Crystal & Case & Theory & Remark & Result \\
\hline
clean Cu(111) surface & C atom (bonded to 3 H and Si) of intact adsorbed SiMe(OMe)3, coverage 1.14 per nm² & RPBE ΔSCF on r2SCAN+rVV10 geometries & not checked against measurements; the hole is probably overscreened in this small cell & core-level C 1s binding-energy shift (relative to C bonded to 3 H and Si in gaseous SiMe(OMe)3, after adding the adsorbate-free surface's work function) -0.17 eV \\
(101)-oriented α-cristobalite SiO2 with a single-silanol surface concentration of 4.9 × 10¹⁴ cm⁻² & C atom (in C4H10AlO3; bonded to 2 H, O and C) of the adsorbed product of the step O-AlEt2* + O3 → O-AlEt(CH2CH2-OOOH)* (earlier: AlEt3 monomer binds at O-H and loses Et as C2H6), coverage 0.61 per nm² & r2SCAN ΔSCF on r2SCAN+rVV10 geometries & not checked against measurements; the product may have lower forms & core-level C 1s binding-energy shift (relative to C bonded to 3 H and C in gaseous AlEt3) 1.23 eV; initial-state part of the C 1s shift (relative to C bonded to 3 H and C in gaseous AlEt3) 2.09 eV; final-state (screening) part of the C 1s shift (relative to C bonded to 3 H and C in gaseous AlEt3) -0.86 eV \\
surface-hydroxylated m-HfO2(-111) (2.3 OH_t and 2.3 OH_br per nm²) & C atom (in C9H23HfN3; bonded to H, N and C) of the adsorbed product of the step O-Hf(NEtMe)3* + O → O-Hf(NEtMe)2(NMeCHMe)* + OH (earlier: Hf(NEtMe)4 binds at O-H and loses NEtMe as HNEtMe), coverage 0.76 per nm² & r2SCAN ΔSCF on r2SCAN+rVV10 geometries & not checked against measurements; the product may have lower forms; about the mean of a spin-split line & core-level C 1s binding-energy shift (relative to C bonded to 2 H, N and C in gaseous Hf(NEtMe)4) -1.33 eV; initial-state part of the C 1s shift (relative to C bonded to 2 H, N and C in gaseous Hf(NEtMe)4) 0.25 eV; final-state (screening) part of the C 1s shift (relative to C bonded to 2 H, N and C in gaseous Hf(NEtMe)4) -1.58 eV \\